First-principles data

SiGeC2 [Cm] | PET-OMat-S (machine-learned potential) | ΔH_mix relative to SiC (P63mc) and GeC (P63mc) 1.580 meV/atom